Calculated properties

We ran TM on Nb4Mn3Fe in Pmmm (+1.6% biaxial strain in the (010) plane) and found that its net magnetization is 0.10 Bohr magnetons per atom.
When BaRu2Ge2 in Fddd is calculated with r²SCAN, the volume is 21.6 Å^3/atom.
When cubic Ti2Sc2O7 in Fd-3m, cubic (at 4 GPa) is calculated with OFR2, the volume is 10.4 Å^3/atom.
When orthorhombic In2Y3N5 in Immm, orthorhombic is calculated with HSE03, the calculated Eg (direct) is 1.624 eV.
When monoclinic AgCrTe4 in P2/m, monoclinic is calculated with GGA-PBEsol, the net magnetization is 0.00 Bohr magnetons per atom.
When tetragonal AlNaSi in P4/nmm, tetragonal is calculated with GGA-PBEsol, the DOS near EF (about ±0.2 eV) is 0.145 states/eV per atom.
We ran r²SCAN on orthorhombic AgLi3I4 in Amm2, orthorhombic and found that its conduction-band effective mass is 0.30 m₀.
We ran r²SCAN on monoclinic gallium antimonate in C2/m, monoclinic (applied [010]–[001] shear of +2.25%) and found that its strain energy is 1.067 meV per atom and its shear stress component is 1.167 GPa.
When tetragonal strontium tungstate in I41/amd, tetragonal (lattice parameters set to BaWO4 values) is calculated with evGW0@PBEsol, the calculated Eg (direct) is 7.167 eV.
We ran HSE06 on trigonal Mn2Li14O9 in P-3, trigonal ((0001) in-plane biaxial strain of +2%) and found that its a-axis lattice constant is 5.914 angstrom, its c-axis lattice parameter is 7.863 angstrom, its ρ is 2.447 g/cm³, its mean distance to the closest neighbouring atom is 1.906 angstrom, its shortest O–neighbor distance in the first coordination shell is 1.874 angstrom and its maximum first-shell O–neighbour separation r_max is 2.212 angstrom.
We ran GFN1-xTB (tight binding) on orthorhombic Mo3TaSe8 in Imm2, orthorhombic (remark: doubtful: it relaxed to a cell whose proportions differ from the given one's by over 8%) and found that its volume is 19.5 Å^3/atom.
We ran PET-OMAD-S (machine-learned potential) on rhombohedral HgCd7S7Se in R3m, rhombohedral (+2% [0001] uniaxial strain) and found that its strain energy is 2.045 meV per atom and its uniaxial stress (+ tensile, − compressive) is 1.322 GPa.
When monoclinic MnBSi in P21/m, monoclinic is calculated with PET-OMat-S (machine-learned potential), the ΔHf is -0.34 eV atom⁻¹.
When tetragonal Ni3Fe2V in P4/mmm, tetragonal is calculated with MACE-MPA-0 (machine-learned potential), the elastic modulus C44 is 126.1 GPa, the polycrystalline Poisson's ratio ν (Hill average) is 0.298, the longitudinal sound velocity vl (polycrystalline) is 6.307 km/s, the transverse wave speed cT in a polycrystalline solid is 3.385 km/s and the Debye temperature derived from elastic moduli is 497.8 K.
When rhombohedral C4Cl3CoO4Sn in R3, rhombohedral is calculated with LDA+U, the calculated Eg (direct) is 2.895 eV.
When orthorhombic SnNbMo2S8 in Amm2, orthorhombic (-0.8% [001] uniaxial strain) is calculated with GFN1-xTB (tight binding), the DOS near EF (about ±0.4 eV) is 0.555 states/eV per atom.
When IrO2 in Pa-3 is calculated with HSE06, the DOS near EF (about ±0.4 eV) is 0.530 states/eV per atom, the Voigt–Reuss–Hill shear modulus is 147.8 GPa, the Young's modulus E in the Hill approximation is 388.2 GPa, the elastic modulus C11 is 538.7 GPa, the elastic modulus C12 is 249.3 GPa and the elastic modulus C44 is 150.0 GPa.
We ran r²SCAN on monoclinic Rb2AsSnH in P21/m, monoclinic and found that its Debye temperature derived from elastic moduli is 156.4 K.
We ran WC on tetragonal Pd3Mn2 in I4/mmm, tetragonal (UUD spin structure) and found that its net magnetization is 0.57 Bohr magnetons per atom.
We ran revTPSS on tetragonal zirconium titanate in I41md, tetragonal and found that its volume is 11.8 Å^3/atom.
When tetragonal ZrBa2GeO6 in P4/mmm, tetragonal is calculated with rigid-ion Morse (force field), the min. optical phonon freq. at Γ (imag. as negative) is -136.3 cm⁻¹.
When monoclinic Fe2BaN4O14 in C2/c, monoclinic is calculated with r²SCAN, the DOS near EF (about ±0.4 eV) is 0.177 states/eV per atom, the spin polarisation in the vicinity of the Fermi level is -4.76 % and the largest local magnetic moment (spin contribution) is 3.749 μB.
We ran PBEsol+DMFT on hexagonal AlTiB4 in P6/mmm, hexagonal ((11-20) in-plane biaxial strain of +1.5%) and found that its maximum long-time d-shell magnetic moment in the paramagnetic phase is 0.025 μB, its largest instantaneous d-electron local moment is 1.555 μB and its mass enhancement m*/m is 1.067.
We ran PBEsol+DMFT on orthorhombic Cu2CaO3 in Cmmm, orthorhombic and found that its calculated band gap is 1.23 eV.
We ran GGA-PBEsol on rhombohedral MoNiCu2O6 in R3, rhombohedral (remark: doubtful) and found that its spin polarisation in the vicinity of the Fermi level is -5.03 % and its largest local magnetic moment (spin contribution) is 1.419 μB.
We ran EAM (force field) on orthorhombic Al6W2Ta in C222, orthorhombic and found that its min. optical phonon freq. at Γ (imag. as negative) is -67.14 cm⁻¹.
When Pd3Co4Ni in Pm is calculated with SOGGA, the DOS near EF (about ±0.2 eV) is 1.062 states/eV per atom, the spin polarisation in the vicinity of the Fermi level is -72.34 % and the largest local magnetic moment (spin contribution) is 1.885 μB.
We ran rev-vdW-DF2 on rhombohedral VZrHfSe6 in R3, rhombohedral (lattice parameters set to HfZrTaSe6 values) and found that its reflectance at 589 nm is 33.78 %, its n at 589 nm is 2.722, its Im(ñ) at 589 nm is 1.609, its n at 193 nm is 1.872 and its Im(ñ) at 193 nm is 1.597.
When Co4NiPt3 in Cm is calculated with GGA-PBEsol, the net magnetization is 1.14 Bohr magnetons per atom.
When triclinic C10H14O4Pt in P-1, triclinic ((001) in-plane biaxial strain of -1.6%) is calculated with rVV10, the strain energy is 0.497 meV per atom and the avg. in-plane stress (+ = tension) is -0.543 GPa.
We ran SevenNet-0 (machine-learned potential) on MgSiAsP in P1 (P1 order with 58% unlike pairs) and found that its ΔHf is -0.38 eV atom⁻¹.
When monoclinic Sc4SiO8 in C2/m, monoclinic is calculated with GGA-PBEsol, the harmonic mean of the directional hole effective masses is 1.895 m₀.